PBEsol gives cubic CoAl in P213 a mean atomic volume of 11.7 Å³/atom.